- diffusion of the pair of substitutional P and a vacancy on Ni sites along the (011) twin boundary in MnP-type NiSi: RPBE (remark: not checked against measurements; a path might leave an antisite behind) Em along [100] 2.21 eV, Em along [01-1] 1.87 eV
- ZrC (zirconium(IV) carbide) (Fm-3m), iron diffusion by exchange with a vacancy, on C's site, paired with a vacancy of C: PBEsol on r2SCAN geometries (remark: not checked against measurements; activation energies built on it missed their lab check) migration energy for three-dimensional diffusion 1.92 eV, E_saddle,max (solute hops) − E_min (solute–vacancy pair) 0.04 eV
- Ru (P63/mmc), Os migration by the vacancy mechanism, on Ru's site, paired with a vacancy of Ru: RPBE on r2SCAN geometries (remark: not checked against measurements) migration energy for three-dimensional diffusion 2.49 eV, E_saddle,max (solute hops) − E_min (solute–vacancy pair) 2.49 eV, impurity–vacancy binding energy (positive if attractive) 0.02 eV
- diffusion of the F interstitial or interstitialcy along the Σ5 (310)[001] symmetric tilt grain boundary in rock-salt TiN: DFT (r2SCAN) (remark: not checked against measurements; may depend on the cell's width) Em along [1-30] 2.73 eV, lowest activation energy for migration along the boundary minus that in the bulk 1.16 eV, migration barrier in the easiest direction minus the bulk's, plus the segregation energy -4.23 eV
- alpha-quartz germanium oxide, sulfur hopping between interstitial positions, path: the lowest for long-range travel along one line, charge 0: DFT-PBEsol (remark: not checked against measurements) diffusion energy barrier 0.87 eV
- IrSi (Pnma), Ti migration by the vacancy mechanism, on Ir's site, paired with a vacancy of Ir, axes b < a < c: DFT (r2SCAN) (remark: not checked against measurements; an upper bound; activation energies built on it missed their lab check) Em along [010] 3.25 eV, upper limit of the migration energy within the (001) plane 3.51 eV, upper bound on the barrier to 3D long-range migration, Em 3.63 eV, E_saddle,max (solute hops) − E_min (solute–vacancy pair) 2.88 eV
- TaC (tantalum(IV) carbide) (Fm-3m), palladium hopping between interstitial positions: DFT (r2SCAN) (remark: not checked against measurements) migration energy for three-dimensional diffusion 2.15 eV, highest saddle-point energy along the Pd diffusion path relative to bulk Pd 10.76 eV, ΔE (true interstitial − most stable form, on a host atom's site) 0.18 eV, direct interstitial hopping barrier (no intermediate substitutional configuration) 1.97 eV
- diffusion of the Al self-interstitial along the coincidence interface of RuAl(110) with N-terminated TiN(111), matched at 13:21 surface cells, rotated by 11.3°, TiN strained by 1.7% and -1.2%: RPBE (remark: the same calculation in r2SCAN missed its lab check; an idealized interface) Em along [001] 1.69 eV, Em along [1-10] 1.69 eV
- diffusion of the Al self-interstitial along the coincidence interface of RuAl(110) with O-terminated α-quartz SiO2(0001), matched at 10:6 surface cells, rotated by 0°, SiO2 strained by 1.1% and -1%: DFT (r2SCAN) (remark: this method missed its lab check; an idealized interface; the host has moments that may be an artifact; not relaxed in its magnetic state; the interface was relaxed in a higher electronic state) Em along [001] 2.05 eV, Em along [1-10] 1.86 eV
- V2N (divanadium nitride) (P-31m), rhodium diffusion by exchange with a vacancy, on V's site, paired with a vacancy of V: DFT (r2SCAN) (remark: not checked against measurements; activation energies built on it missed their lab check) migration barrier within the (001) plane 2.69 eV, upper bound on the barrier to 3D long-range migration, Em 2.88 eV, E_saddle,max (solute hops) − E_min (solute–vacancy pair) 1.89 eV
- OsAl (Pm-3m), ruthenium diffusion by exchange with a vacancy, on Os's site, paired with a vacancy of Os: PBEsol on r2SCAN geometries (remark: not checked against measurements; an upper bound; activation energies built on it missed their lab check) migration energy for three-dimensional diffusion 2.98 eV, E_saddle,max (solute hops) − E_min (solute–vacancy pair) 2.54 eV
- wurtzite BeO (P63mc), Mg migration by the vacancy mechanism, path: the lowest for long-range travel within one plane, on Be's site, paired with a vacancy of Be, charge -2: hybrid DFT (HSE06) (remark: not checked against measurements) diffusion energy barrier 1.73 eV